Computed values

| formula | symmetry | theory | remark | magnetic moment [μB/atom] |
|---|---|---|---|---|
| Pt2BeAl2 | P-3m1 | r2SCAN | - | 0.00 |
| Fr2CdNiF6 | Fm-3m | r²SCAN+U | - | 0.00 |
| MgAu(CN)3 | #12 | r2SCAN | - | 0.00 |
| ordered CoTe0.5Se0.5 | #187 | r²SCAN+rVV10 | - | 0.70 |
| Tl2Cd3Se4 | #132 | r²SCAN+rVV10 | - | 0.00 |
| BaPb3 | #194 | r²SCAN+rVV10 | - | 0.00 |
| PdCl2 | #164 | r²SCAN+rVV10 | - | 0.00 |
| BaLu2Ge2O8 | R-3 | r2SCAN | - | 0.00 |
| V3S4 | P63/m | r2SCAN | - | 0.00 |
| ZrVF6 | #225 | r²SCAN+U | - | 0.00 |
| IrTe6Br3 | #167 | r²SCAN+rVV10 | - | 0.00 |
| Mn3Fe | #194 | PBE | - | 0.00 |
| KMgIr4ZnP2 | #123 | r2SCAN | - | 0.00 |
| Nd3MgRu2 | P4/mmm | PBE | 4f moments left out | 0.00 |
| K2CoVCl6 | #148 | r²SCAN+U | - | 0.60 |
| NaCu2O3 | #65 | PBE | - | 0.00 |